DFT results

Crystal, Symmetry, System, Functional, Remark, Workfunction [eV], observed
tapiolite iron(II) tantalate, -, "(100) surface plane, slab thickness = 4.8 Å", AM05, -, 4.62, -
ZrN (zirconium nitride), -, "thin (101̄0)-oriented layer, thickness of about 8 Å, with substitution of the outermost Zr by Ta", r²SCAN, -, 3.85, -
TiMoCo, #46, "(010) surface plane, slab thickness = 8.8 Å", r²SCAN, -, 3.60, -
Fe₂O₃ (ferric oxide), #167, "(0001) surface plane, slab thickness = 8.8 Å", GGA-PBEsol, -, 3.81, "Fe2O3 (α, R-3c): work function = 5.4 eV (single crystal, (0001) face, polished and annealed)"
ZnSn₂O₅, #63, "(001) surface plane, slab thickness = 5.2 Å", PBEsol+U, -, 6.17, -
C54-titanium disilicide, -, "(001) surface plane, slab thickness = 8.6 Å", GGA-PBE, -, 3.67, TiSi2 (Fddd): work function = 3.95 eV
Ta₂WRu, #123, "(110) surface plane, slab thickness = 9.0 Å", WC, -, 4.47, -
GeIn₂Te₄, -, "neutral In_Ge in a sheet, 28 atoms per supercell", GGA-PBEsol, -, 5.05, -
bcc iron, #229, "(110) surface plane, slab thickness = 9.9 Å", LDA, -, 4.92, "work function = 5 eV (single crystal, (110) face)"
ordered W₀.₄Mo₀.₆, -, "thin (100)-oriented layer, thickness ≈ 13 Å, indexed as {211} in the underlying cubic cell, Co substituted for the outermost Mo", GGA-PBEsol, -, 4.95, -
TiSbSe₂Te₂, #6, "2D sheet, 2 layers thick", LDA+SOC, doubtful, 5.38, -
HfTiVN3, Imm2, "(010) surface, 4.4 Å film", r²SCAN, doubtful, 2.60, -
NiCu₂, #71, "(100) surface plane, slab thickness = 5.0 Å", GGA-PBEsol, -, 4.62, -
Ta2AsP, Imm2, "(100) surface, 10.1 Å film", r²SCAN, -, 4.78, -
B31 manganese phosphide, -, "(001) surface plane, slab thickness = 5.8 Å", LDA, -, 5.12, -
ordered Al₀.₅In₀.₂₅Ga₀.₂₅Te₀.₇₅Se₀.₂₅, #71, "(010) surface plane, slab thickness = 14.6 Å", r²SCAN, -, 4.19, -
NbSnS₄, #10, "2D sheet, layer number N = 1", rev-vdW-DF2, -, 6.10, -
HfCoNiSi₂, #119, "(100) surface plane, slab thickness = 7.5 Å", GGA-PBE, -, 4.46, -
TaSn₂S₃Se₃, #8, "2D sheet, layer number N = 1", PBE+D3(BJ), doubtful, 5.37, -
GeSSe, -, "neutral V_S in a sheet, 36 atoms per supercell", PBE+D3(BJ), doubtful, 5.06, -
HfNbCN, #160, "(112̄0) surface plane, slab thickness = 6.4 Å", r²SCAN, -, 3.53, -
RuIr₆, #12, "(100) surface plane, slab thickness = 4.2 Å", GGA-PBEsol, -, 5.15, -
TiPdSi2, P21/m, "(010) surface, 3.5 Å film", LDA, -, 4.55, -
ordered Mg₀.₅Zn₀.₅O, -, "thin (110)-oriented layer, thickness ≈ 8 Å, indexed as {100} in the underlying cubic cell, Hg substituted for the outermost Zn", GGA-PBEsol, -, 3.51, -